Simulation summary

Si–N bond-breaking reaction of the SiCN model cluster Si(CH3)3-NHSiH3 with HF and HCl in water, 3 further explicit waters, etchant at 1 mol/L, its parts already together, direct path with no adduct by ωB97M-V/C-PCM//B3LYP-D4 (remark: this method missed its lab check) -> ΔG of the reactant complex vs. separated reactants (25 °C) -17.5 kJ mol⁻¹, transition-state free energy at 25 °C for silicon–fluorine bond formation, silicon–nitrogen bond cleavage and 2 hydrogen transfers, referenced to infinitely separated reactants 21.1 kJ mol⁻¹, Gibbs free energy of the product complex relative to the separated reactants at 25 °C -69.8 kJ mol⁻¹